HSE06 gives a (0 0 1)-oriented TlCl surface in No. 225 (9.5 Å thin film) an E_vac − E_CBM of 2.38 eV.

HSEsol gives a (0 1 0)-oriented SnTaNbO6 surface in No. 8 (7.7 Å thin film) an E_vac − E_CBM of 3.17 eV.

HISS gives a (11-20)-oriented Zr3N4 surface in No. 166 (5.1 Å thin film) an E_vac − E_CBM of 1.96 eV.

HISS predicts that the (110) surface of Rb2PdF3Br in Amm2 (5.4 Å film) (remark: doubtful: the cells may differ in a second way, such as a distortion that only some of them made, so their differences needn't come from the stated change) has an E_vac − E_CBM of 2.40 eV.

r2SCAN predicts that a (1 0 0)-oriented In3Al2P4As surface in No. 44 (8.1 Å thin film) has an E_vac − E_CBM of 4.00 eV.

HSE06 gives the (11-20) surface of SrIn2N2 in P63/mmc (7.0 Å film) an E_vac − E_CBM of 2.59 eV.

HSE06 predicts that a (11-20)-oriented HgZn2S2Se surface in No. 160 (9.8 Å thin film) has an E_vac − E_CBM of 3.93 eV.

PBEsol predicts that a (0 1 0)-oriented Sc5AlN6 surface in No. 65 (13.2 Å thin film) has an E_vac − E_CBM of 3.32 eV.

HSE12 gives a (0 1 0)-oriented Ca2GaGeAs surface in No. 11 (4.1 Å thin film) an E_vac − E_CBM of 2.10 eV.

LDA predicts that a (1 1 0)-oriented YScIn2N4 surface in No. 99 (4.7 Å thin film) has an E_vac − E_CBM of 3.55 eV.

HISS+SOC predicts that a (1 1 0)-oriented NaSrAs surface in No. 216 (15.1 Å thin film) has an E_vac − E_CBM of 2.38 eV.

r2SCAN gives the (100) surface of AgSbS2 in P4mm (8.2 Å film) an E_vac − E_CBM of 4.43 eV.